First-principles data

Ge-doped polar orthorhombic (Pca2_1) ZrO2 with Ge on 3.12% of the cation sites and uncompensated vacancies on 3.12% of the O sites, stress-free, one quasi-random Zr31GeO62 cell by r2SCAN+rVV10 → volume per cation site 33.98 Å³, mean polar displacement of the anions from their fluorite sites 0.262 Å
cyclo[CH2CH2CH2CHCH] adsorbed on Si-terminated ZrSi2(021) (axes c < a < b) by RPBE//rev-vdW-DF2 (remark: the same calculation in rev-vdW-DF2 missed its lab check) → adsorption energy (negative if bound) -0.27 eV, formation energy (against CH4(g) and H2(g)) 5.10 eV
amorphous InGaZnO4 with a low mass density of 4.75 g cm⁻³, O atom (bonded to 2 In, 1 Ga and 1 Zn; 2.69 Å from the defect) at an O vacancy holding two H (charge +2; as one H on metal and a hydroxyl; the missing O was bonded to 2 In, 1 Ga and 1 Zn; nearest metals Ga at 1.9 Å, In at 2.2 Å, In at 2.6 Å, Zn at 2.6 Å and Zn at 3.5 Å) by r²SCAN (remark: not checked against measurements; a learned potential made the glass; without the cell's charged background, about 0.2 eV higher per unit of positive charge; with the core hole its sign may differ) → initial-state O 1s binding-energy shift (relative to its element's mean in the defect-free film) 0.64 eV, initial-state O 1s binding-energy shift (relative to the same atom without the defect) 0.15 eV
bare (110) face of RuAl, surface Ru atom (bonded to 6 Al and 4 Ru, and to Al of the adsorbate; level with the adsorbate-free surface's top heavy atom) beside reacted AlMe2(OiPr) (split into C4H10AlO (on Al and Ru) and CH3 (on Ru)), coverage 1.00 per nm² by RPBE ΔSCF on r2SCAN+rVV10 geometries (remark: its lab check passed, but had no case like this; other products may be lower) → core-level Ru 3d5/2 binding-energy shift (relative to the substrate's own line) -0.12 eV